Compound, Space group, Case, Theory, Remark, Result
gaseous Si(NiPr2), -, name: (diisopropylamido)silicon, ωB97M-V//ωB97X-D3(BJ), -, cation energy change on optimisation from the neutral molecule's geometry -0.37 eV
gaseous Ru(EtCp)Me⁺, -, cation of: (ethylcyclopentadienyl)(methyl)ruthenium, ωB97M-V//ωB97X-D3(BJ), -, spin multiplicity of the ground state 2
180° domain wall on (010) in polar orthorhombic (Pca21) HfO₂, -, "with the tetragonal pattern reversed and the polar layers in register, which is locally Pbca, at +2% biaxial strain across the polar axis", HSE06 on r2SCAN+rVV10 geometries, not checked against measurements, "computed VBM–CBM gap (of a single domain, on the supercell's k-mesh) 6.11 eV; computed VBM–CBM gap (with the walls, on the supercell's k-mesh) 5.96 eV; valence band maximum relative to that of a single domain -0.01 eV; conduction-band edge shift relative to a single domain -0.15 eV"
free-standing (001) slab of polar orthorhombic (Pca21) Hf₀.₅Zr₀.₅O₂ with 4 cation layers, -, "polar axis c, Hf and Zr in alternate planes, with 2 × (O replaced by 2 F) on each face per 26 Å² cell, faces named by its polarization as cut", LDA on r2SCAN+rVV10 geometries, not checked against measurements, "bulk energy difference ΔE, parent phase minus monoclinic (P21/c) phase 43.9 meV per cation"
step TaCl₅* + Si* → TaCl₄* + SiCl* on TaSi₂(101̄2) with Si termination, -, -, r2SCAN+rVV10//rev-vdW-DF2, "the same calculation in rev-vdW-DF2 missed its lab check; the barrier may be far too high, as the path may not begin at the reactant's lowest pose", E_a relative to separately adsorbed reactants 1.11 eV
InGaZnO₄ in the amorphous phase, -, "Zn atom (bonded to 4 O; 3.09 Å from the defect) at an O vacancy (charge 0; the missing O was bonded to 3 In; nearest metals In at 1.7 Å, In at 1.8 Å, In at 2.1 Å, Zn at 3.1 Å and In at 3.2 Å)", DFT-r2SCAN, such values missed their lab check; a learned potential made the glass, ⁶⁷Zn NMR quadrupolar coupling parameter C_Q 28.3 MHz; electric-field-gradient (EFG) asymmetry η 0.64
gas-phase reaction AlCl2(OEt) → AlCl2(OH) + C2H4, -, -, transition-state theory on ωB97M-V//PBE0-D3(BJ), not checked against measurements, log10 of the high-pressure-limit rate constant in s⁻¹ at 200 °C -15.6; log10 of the high-pressure-limit rate constant in s⁻¹ at 300 °C -10.6; log10 of the high-pressure-limit rate constant in s⁻¹ at 400 °C -7.0
oxygen vacancy near the a-HfO₂/a-InGaZnO₄ interface, -, "0.1 Å into the amorphous InGaZnO4 from interface 2, total charge +1, reaction: H in the O vacancy → the vacancy + H on a nearby anion", r2SCAN + harmonic transition-state theory, one path at one site in one model; an end point may not be fully relaxed; the products have a lower arrangement; only H's modes are counted; no tunnelling; not checked against measurements, deuterium kinetic isotope effect (k_H/k_D) for the backward reaction at 125 °C 5.2; deuterium kinetic isotope effect (k_H/k_D) for the backward reaction at 400 °C 2.8
bare NiAl(110) surface, -, "O atom (bonded to C; one of 2 alike) of intact adsorbed CoCp(CO)2, coverage 1.08 per nm²", r2SCAN ΔSCF on r2SCAN+rVV10 geometries, "its lab check passed, but had no case like this", O 1s core-electron binding energy (CEBE) from E_F on a scale anchored to one measured line 531.27 eV
Cu₂Al₃, No. 164, stoichiometric crystal, PBEsol + transition-state theory with r2SCAN vibrations, the same calculation in r2SCAN missed its lab check on diffusion in compounds; a lower path may exist, "local Arrhenius slope −k_B ∂ln D/∂(1/T) at 300 °C for net-transport, non-tracer D of Cu within the basal plane 1.30 eV; base-10 logarithm of the in-plane (basal) diffusion coefficient of Cu for net transport rather than tracer motion, in cm²/s, at 100 °C -18.9; base-10 logarithm of the in-plane (basal) diffusion coefficient of Cu for net transport rather than tracer motion, in cm²/s, at 300 °C -12.9; base-10 logarithm of the in-plane (basal) diffusion coefficient of Cu for net transport rather than tracer motion, in cm²/s, at 400 °C -11.2"
Si (silicon), -, H interstitial (Hᵢ), r2SCAN with HSE06 band edges, -, E(-/+) - E_VBM 0.84 eV; E_CBM - E(-/+) 0.30 eV
amorphous TiO₂ surface with an OH density of 4.1 nm⁻², -, "reaction O-H* + HfCl4 → O-HfCl3* + HCl at a full inhibitor layer of butanethiol (bound by BuSH + OH* → C4H9S* + H2O; 2.7 per nm²), less one molecule per cell,, 1.46 nm² cell, gas at 10 Pa", transition-state theory on rev-vdW-DF2//r2SCAN+rVV10, not checked against measurements; an unconfirmed saddle; one patch of a glass that a learned potential made; with estimated vibrations, log10 of the probability of reaction per gas-surface collision at 250 °C 0.0